[r2SCAN+U] Ba2 Fe4 O11 Sr2 (#65): centroid of the Ba-projected phonon DOS = 118 cm^-1, centroid of the Sr-projected phonon DOS = 141 cm^-1, centroid of the Fe-projected phonon DOS = 261 cm^-1, centroid of the O-projected phonon DOS = 345 cm^-1
[r2SCAN+U] Co3 Fe1 O8 (#9): mean phonon frequency = 425 cm^-1, Debye temperature from the first moment of the phonon density of states = 816 K, widest gap in the phonon density of states = 0 cm^-1, zero-point energy (ZPE) = 79.1 meV per atom, specific heat c_v at 298 K = 0.582 J/(g K)
[r2SCAN meta-GGA] double perovskite Sr₂CeIrO₆: centroid of the Sr-projected phonon DOS = 120 cm^-1, centroid of the Ce-projected phonon DOS = 173 cm^-1, centroid of the Ir-projected phonon DOS = 191 cm^-1, centroid of the O-projected phonon DOS = 369 cm^-1
[r2SCAN meta-GGA] RbGa3(SeO3)2F6 (P63mc): centroid of the Rb-projected phonon DOS = 46 cm^-1, centroid of the Ga-projected phonon DOS = 247 cm^-1, centroid of the Se-projected phonon DOS = 273 cm^-1, centroid of the O-projected phonon DOS = 460 cm^-1, centroid of the F-projected phonon DOS = 308 cm^-1
[r2SCAN meta-GGA] Mg5 S4 Se1 (#139): centroid of the Mg-projected phonon DOS = 219 cm^-1, centroid of the Se-projected phonon DOS = 148 cm^-1, centroid of the S-projected phonon DOS = 222 cm^-1
[r2SCAN meta-GGA] scheelite-type potassium periodate: centroid of the K-projected phonon DOS = 125 cm^-1, centroid of the I-projected phonon DOS = 229 cm^-1, centroid of the O-projected phonon DOS = 404 cm^-1
[r2SCAN+U] MnTi(PO4)2 (P21/m): centroid of the Mn-projected phonon DOS = 188 cm^-1, centroid of the Ti-projected phonon DOS = 335 cm^-1, centroid of the P-projected phonon DOS = 632 cm^-1, centroid of the O-projected phonon DOS = 514 cm^-1
[r2SCAN meta-GGA] MgHfIrAl (F-43m): centroid of the Mg-projected phonon DOS = 290 cm^-1, centroid of the Hf-projected phonon DOS = 141 cm^-1, centroid of the Ir-projected phonon DOS = 115 cm^-1, centroid of the Al-projected phonon DOS = 274 cm^-1
[r2SCAN meta-GGA] RbLiSO4 (P21/c): centroid of the Rb-projected phonon DOS = 75 cm^-1, centroid of the Li-projected phonon DOS = 429 cm^-1, centroid of the S-projected phonon DOS = 683 cm^-1, centroid of the O-projected phonon DOS = 492 cm^-1
[r2SCAN+rVV10] Bi1 In1 S3 (#11): centroid of the Bi-projected phonon DOS = 77 cm^-1, centroid of the In-projected phonon DOS = 114 cm^-1, centroid of the S-projected phonon DOS = 216 cm^-1
[r2SCAN+rVV10] Ba2 P3 Zn2 (#12): mean phonon frequency = 164 cm^-1, Debye temperature from the first moment of the phonon density of states = 314 K, widest gap in the phonon density of states = 88 cm^-1, zero-point energy (ZPE) = 30.5 meV per atom, specific heat c_v at 298 K = 0.329 J/(g K)
[r2SCAN meta-GGA] YAg2F5 (Pnma): centroid of the Ag-projected phonon DOS = 82 cm^-1, centroid of the Y-projected phonon DOS = 193 cm^-1, centroid of the F-projected phonon DOS = 246 cm^-1